Ba₂GeSi (Amm2), neutral Ba self-interstitial, 28 atoms per supercell, pure elements as reference by PET-MAD-S 1.6 (machine-learned potential) => formation energy 2.26 eV
lead sulphide (PbS) (I4/mmm), neutral vacancy on the Pb sublattice, in-plane strain: +2.25% biaxial, plane: (001), cell size: 32 atoms, μ_Pb at the Pb-rich limit by PBE => formation energy 2.64 eV
alpha-V2O5 (Pmmn), neutral O vacancy (3-fold site), 28-atom cell, V-rich by PBE+D3(BJ) => formation energy -1.01 eV
Bi₃Rb₂ (Fmmm), neutral vacancy on the Bi sublattice (6-fold site), Bi-rich limit, 30-atom supercell by PBE => formation energy 1.03 eV
Cd2SnS3 (P-3m1), neutral Ar interstitial, 24-atom cell, from the pure elements by PBEsol => formation energy 3.68 eV
WC-type tantalum mononitride, neutral vacancy on the N sublattice, N-rich limit, 36-atom supercell by PET-MAD-S 1.6 (machine-learned potential) => formation energy 3.39 eV
Pt3S2Se4 (C2/m), neutral S interstitial, 27-atom cell, from the pure elements by PET-OMAD-S (machine-learned potential) => formation energy 2.35 eV
tin ditelluride (SnTe₂) (I4₁/amd), neutral Cu interstitial defect, Sn-rich limit, 24-atom supercell by rev-vdW-DF2 (remark: doubtful: it includes the strain energy of another functional's geometry) => formation energy -0.39 eV
Al₃Cu₃AgPt₅ (P2/m), neutral antisite Cu on the Al sublattice (next to 4 Cu and 8 Pt), 24 atoms per supercell, pure elements as reference by PET-MAD-S 1.6 (machine-learned potential) => formation energy 1.71 eV
GeBi₄Te₇ (P-3m1), neutral antisite Te on the Bi sublattice (site 1 of 2), 36 atoms per supercell, pure elements as reference by rVV10 => formation energy 1.27 eV
GeBiSb₃Te₇ (P3m1), neutral vacancy on the Sb sublattice (site 2 of 3), 36 atoms per supercell, pure elements as reference by vdW-DF-cx (remark: doubtful: it includes the strain energy of another functional's geometry) => formation energy 1.72 eV
SnSi₃Ge₄ (Pm), neutral antisite Ge on the Si sublattice (next to 1 Ge and 3 Si), 32 atoms per supercell, pure elements as reference by AM05 (remark: doubtful: it includes the strain energy of another functional's geometry) => formation energy -0.09 eV
Hf2ZrSe6 (P-3m1), neutral Hf-on-Zr antisite, 36-atom cell, from the pure elements by MACE-MPA-0+D3(BJ) (machine-learned potential) => formation energy -0.08 eV
H6AlO4Cl (C2/c), neutral Cu interstitial, 48-atom cell, from the pure elements by PBEsol => formation energy 3.48 eV
potarite (PdHg) (P4/mmm), neutral Hg vacancy, 32-atom cell, Pd-rich by r2SCAN => formation energy 0.48 eV
AlNaSi (P4/nmm), neutral O interstitial defect, 24 atoms per supercell, pure elements as reference by SevenNet-0 (machine-learned potential) => formation energy -3.46 eV
ScSb₃Se₄Te₂ (Cm), neutral vacancy on the Sb sublattice (site 2 of 3), 30 atoms per supercell, pure elements as reference by LDA (remark: doubtful: it includes the strain energy of another functional's geometry) => formation energy 2.22 eV
SnGe₃ (P6₃mc), neutral vacancy on the Ge sublattice (next to 3 Ge and 1 Sn), Ge-rich limit, 32-atom supercell by PBEsol+D3(BJ) => formation energy 1.41 eV
TaHfS₃Se (P3m1), neutral H interstitial defect, 24 atoms per supercell, pure elements as reference by PET-OMat-S (machine-learned potential) (remark: doubtful: it includes the strain energy of another functional's geometry) => formation energy 0.34 eV
Pa₃Sb₄ (I-43d), neutral vacancy on the Sb sublattice, Sb-rich limit, 28-atom supercell by MACE-MPA-0 (machine-learned potential) => formation energy 2.67 eV
GeSi₂ (P-1), neutral vacancy on the Si sublattice (site 3 of 4), Ge-rich limit, 24-atom supercell by TPSS (remark: doubtful: it includes the strain energy of another functional's geometry) => formation energy 2.28 eV
strontium titanium oxide (SrTiO₃) (P4mm), neutral vacancy on the Sr sublattice, 40 atoms per supercell, pure elements as reference by PW91 (remark: doubtful: it includes the strain energy of another functional's geometry) => formation energy 8.43 eV
AlGaO₃ (R32), neutral H interstitial defect, 40 atoms per supercell, pure elements as reference by r2SCAN+D3(BJ) => formation energy 4.08 eV
SrPtSb (P-6m2), neutral Sb-on-Pt antisite, under +0.75% of biaxial strain in the (0001) plane (on the ordered crystal's own axes), 24-atom cell, from the pure elements by r2SCAN => formation energy 1.53 eV